We ran revTPSS on ScV₅ in Cmmm, #65 and found that its density of states within about 0.2 eV of the Fermi level is 1.560 states/eV per atom. We ran optB88-vdW on HfNb₂TaC₄ in Pmm2, #25 and found that its density of states within about 0.2 eV of the Fermi level is 0.327 states/eV per atom. We ran DFT-LDA on ordered HfS₁.₅Te₀.₅ in P3m1, #156 and found that its density of states within about 0.2 eV of the Fermi level is 0.248 states/eV per atom. When In₃Ga₂N₄As in R3m, #160 is calculated with WC, the density of states within about 0.2 eV of the Fermi level is 0.041 states/eV per atom. We ran AM05 on zirconium monotelluride in P-6m2, #187 and found that its density of states within about 0.2 eV of the Fermi level is 0.166 states/eV per atom and its mean Fermi velocity is 2.750 10⁵ m/s. When Nb₅Pd in Cmmm, #65 ((010)-plane biaxial strain: +2%) is calculated with r²SCAN+D3(BJ), the density of states within about 0.2 eV of the Fermi level is 0.830 states/eV per atom, the energy relative to the unstrained cell is 10.96 meV/atom and the mean in-plane stress, positive in tension is 5.008 GPa. When HfPdIn in P6₃/mmc, #194 is calculated with WC, the density of states within about 0.2 eV of the Fermi level is 0.547 states/eV per atom. We ran MS-B86bl on Ag4Au4Ge in I4/mmm (remark: doubtful) and found that its density of states within about 0.2 eV of the Fermi level is 0.256 states/eV per atom. When HfSc₂Ru₃ in P4/mmm, #123 is calculated with hybrid DFT (HSE06), the density of states within about 0.2 eV of the Fermi level is 0.402 states/eV per atom. When CaTiPd2 in P4/mmm (on the lattice of CaTiNi2) is calculated with MS-PBEl, the density of states within about 0.2 eV of the Fermi level is 0.710 states/eV per atom. When La₂NiSn in R3m, #160 is calculated with PBEsol+SOC, the density of states within about 0.2 eV of the Fermi level is 0.623 states/eV per atom. When Pt₃Li₂ in P-3m1, #164 (using the Pt₃Ag₂ cell parameters) is calculated with DFT-LDA, the density of states within about 0.2 eV of the Fermi level is 0.484 states/eV per atom. We ran vdW-DF-cx on PbGe9 in I-4m2 and found that its density of states within about 0.2 eV of the Fermi level is 0.105 states/eV per atom. We ran HSE12s on Sc₄SnC₂Sb in P-6m2, #187 and found that its density of states within about 0.2 eV of the Fermi level is 0.282 states/eV per atom. We ran r²SCAN+SOC on Sn₅GeSi₃C in Cm, #8 (P = 1 GPa) and found that its density of states within about 0.2 eV of the Fermi level is 0.046 states/eV per atom. When CuZn₃Te₄ in P-43m, #215 ((110)-plane biaxial strain: -2%) is calculated with DFT-LDA, the density of states within about 0.2 eV of the Fermi level is 0.441 states/eV per atom, the energy relative to the unstrained cell is 5.788 meV/atom and the mean in-plane stress, positive in tension is -1.826 GPa. We ran hybrid DFT (HSE06) on ZrV₂C₂ in Immm, #71 and found that its density of states within about 0.2 eV of the Fermi level is 0.276 states/eV per atom. When Na₂WOCl₅ in I4mm, #107 is calculated with hybrid DFT (HSE06), the density of states within about 0.2 eV of the Fermi level is 0.383 states/eV per atom. When Sc₂SnTe in R3m, #160 is calculated with hybrid DFT (HSE06), the density of states within about 0.2 eV of the Fermi level is 0.174 states/eV per atom and the mean Fermi velocity is 4.182 10⁵ m/s. We ran DFT (PBEsol) on LaPdZnGe₂ in I-4m2, #119 ((110)-plane biaxial strain: +2%) and found that its density of states within about 0.2 eV of the Fermi level is 0.253 states/eV per atom, its energy relative to the unstrained cell is 7.771 meV/atom and its mean in-plane stress, positive in tension is 3.274 GPa. When TaNb₃Mo₃Al in R3, #146 is calculated with DFT-LDA, the density of states within about 0.2 eV of the Fermi level is 0.643 states/eV per atom. We ran HSE12s on W₈Hg in I4/mmm, #139 (using the Ta₈Hg cell parameters) and found that its density of states within about 0.2 eV of the Fermi level is 0.692 states/eV per atom. We ran DFT (r2SCAN) on Ti₂AgPtGa₂ in P-6m2, #187 and found that its density of states within about 0.2 eV of the Fermi level is 0.739 states/eV per atom, its Drude plasma energy (mean over directions) is 4.686 eV, its Drude plasma energy (in the basal plane) is 3.225 eV, its Drude plasma energy (along c) is 6.714 eV, its resistivity times mean free path, ρλ (mean over directions) is 9.727 10⁻¹⁶ Ω m² and its resistivity times mean free path, ρλ (in the basal plane) is 20.71 10⁻¹⁶ Ω m². We ran hybrid DFT (HSE06) on Sr₂N₂Cl in C2/c, #15 ((001)-plane biaxial strain: -2%) and found that its density of states within about 0.2 eV of the Fermi level is 0.118 states/eV per atom, its energy relative to the unstrained cell is 4.615 meV/atom and its mean in-plane stress, positive in tension is -2.076 GPa. When K₃ZnF₆ in P-1, #2 is calculated with vdW-DF3-opt1, the density of states within about 0.2 eV of the Fermi level is 0.987 states/eV per atom. We ran DFT (r2SCAN) on ScZrTi₂P₂ in I4mm, #107 and found that its density of states within about 0.2 eV of the Fermi level is 0.686 states/eV per atom, its Drude plasma energy (mean over directions) is 3.592 eV, its Drude plasma energy (in the basal plane) is 4.046 eV, its Drude plasma energy (along c) is 2.443 eV, its resistivity times mean free path, ρλ (mean over directions) is 13.94 10⁻¹⁶ Ω m² and its resistivity times mean free path, ρλ (in the basal plane) is 10.99 10⁻¹⁶ Ω m². When MoNi3 in P63/mmc is calculated with DFT (r2SCAN), the density of states within about 0.2 eV of the Fermi level is 0.965 states/eV per atom. We ran MS-B86bl on V₂Pd in P4/nmm, #129 (P = 2 GPa) and found that its density of states within about 0.2 eV of the Fermi level is 0.935 states/eV per atom. When ZrV₅W₂ in I4/mmm, #139 is calculated with HISS, the density of states within about 0.2 eV of the Fermi level is 0.937 states/eV per atom. When Ti₃InGa₂ in P4/mmm, #123 is calculated with DFT (r2SCAN), the density of states within about 0.2 eV of the Fermi level is 0.625 states/eV per atom, the Drude plasma energy (mean over directions) is 4.184 eV, the Drude plasma energy (in the basal plane) is 4.846 eV, the Drude plasma energy (along c) is 2.355 eV, the resistivity times mean free path, ρλ (mean over directions) is 12.85 10⁻¹⁶ Ω m² and the resistivity times mean free path, ρλ (in the basal plane) is 9.484 10⁻¹⁶ Ω m². We ran optB86b-vdW on Hf2GaC in R-3m (on the lattice of Ti2GaC) and found that its density of states within about 0.2 eV of the Fermi level is 0.325 states/eV per atom and its mean Fermi velocity is 5.680 10⁵ m/s. We ran DFT (PBEsol) on CaCo₂Si₂ in I4/mmm, #139 ((001)-plane biaxial strain: +2.4%) and found that its density of states within about 0.2 eV of the Fermi level is 0.541 states/eV per atom, its energy relative to the unstrained cell is 13.78 meV/atom and its mean in-plane stress, positive in tension is 5.847 GPa.